DFT results

Q: What does HSE06 + spin-orbit coupling give for electrons in Sc2(CN2)3 (R-3c)?
A: The Seebeck coefficient at 900 K (doping 1e+18 per cm³) is -846 μV/K, the Seebeck coefficient at 900 K (doping 1e+19 per cm³) is -648 μV/K, the Seebeck coefficient at 900 K (doping 1e+20 per cm³) is -450 μV/K and the Seebeck coefficient at 900 K (doping 1e+21 per cm³) is -252 μV/K.

Q: What does r²SCAN + spin-orbit coupling give for electron carriers in anhydrite II (calcium sulfate)?
A: The Seebeck coefficient at 900 K (doping 1e+18 per cm³) is -556 μV/K, the Seebeck coefficient at 900 K (doping 1e+19 per cm³) is -359 μV/K, the Seebeck coefficient at 900 K (doping 1e+20 per cm³) is -175 μV/K and the Seebeck coefficient at 900 K (doping 1e+21 per cm³) is -70 μV/K.

Task: estimate the HSE06 + spin-orbit coupling result for electron carriers in monoclinic Mg6SeS5 (C2/m).
Answer: Seebeck coefficient at 900 K (doping 1e+18 per cm³) -593 μV/K, Seebeck coefficient at 900 K (doping 1e+19 per cm³) -396 μV/K, Seebeck coefficient at 900 K (doping 1e+20 per cm³) -207 μV/K and Seebeck coefficient at 900 K (doping 1e+21 per cm³) -69 μV/K

Q: What does HSE06 + spin-orbit coupling give for holes in Sr2CaO3 (P-3m1)?
A: The Seebeck coefficient at 900 K (doping 1e+18 per cm³) is 850 μV/K, the Seebeck coefficient at 900 K (doping 1e+19 per cm³) is 652 μV/K, the Seebeck coefficient at 900 K (doping 1e+20 per cm³) is 454 μV/K and the Seebeck coefficient at 900 K (doping 1e+21 per cm³) is 263 μV/K.

Task: estimate the r²SCAN + spin-orbit coupling result for electron carriers in monoclinic ZnMo2O7 (P2_1).
Answer: Seebeck coefficient at 900 K (doping 1e+18 per cm³) -817 μV/K, Seebeck coefficient at 900 K (doping 1e+19 per cm³) -619 μV/K, Seebeck coefficient at 900 K (doping 1e+20 per cm³) -420 μV/K and Seebeck coefficient at 900 K (doping 1e+21 per cm³) -221 μV/K

Q: What does HSE06 + spin-orbit coupling give for hole transport in tetragonal KAlTe2 (I4/mcm)?
A: The Seebeck coefficient at 900 K (doping 1e+18 per cm³) is 708 μV/K, the Seebeck coefficient at 900 K (doping 1e+19 per cm³) is 509 μV/K, the Seebeck coefficient at 900 K (doping 1e+20 per cm³) is 312 μV/K and the Seebeck coefficient at 900 K (doping 1e+21 per cm³) is 123 μV/K.

Q: What does r²SCAN + spin-orbit coupling give for electron carriers in ZrAl3-type Pd3Tl (I4/mmm) (remark: The undoped crystal's own electrons and holes change the coefficient by 10 μV/K or more up to 10²¹ per cm³ at 300 K, up to 10²¹ at 600 K and up to 10²¹ at 900 K, and the second set's often at heavier doping and lower temperature too. Those values, of which some even have their sign reversed, hang on the overlap, and on giving electrons and holes the same relaxation time)?
A: The Seebeck coefficient at 900 K (doping 1e+18 per cm³) is -12 μV/K, the Seebeck coefficient at 900 K (doping 1e+19 per cm³) is -12 μV/K, the Seebeck coefficient at 900 K (doping 1e+20 per cm³) is -14 μV/K and the Seebeck coefficient at 900 K (doping 1e+21 per cm³) is -31 μV/K.

Q: What does r²SCAN + spin-orbit coupling give for hole transport in rhombohedral Al8C3N4 (R-3m) (remark: The undoped crystal's own electrons and holes change the coefficient by 10 μV/K or more up to 10²¹ per cm³ at 300 K, up to 10²¹ at 600 K and up to 10²¹ at 900 K, and the second set's often at heavier doping and lower temperature too. Those values, of which some even have their sign reversed, hang on the overlap, and on giving electrons and holes the same relaxation time. r2SCAN can close a real gap. HSE06 gives these bands no gap)?
A: The Seebeck coefficient at 900 K (doping 1e+18 per cm³) is -3 μV/K, the Seebeck coefficient at 900 K (doping 1e+19 per cm³) is -3 μV/K, the Seebeck coefficient at 900 K (doping 1e+20 per cm³) is -3 μV/K and the Seebeck coefficient at 900 K (doping 1e+21 per cm³) is -2 μV/K.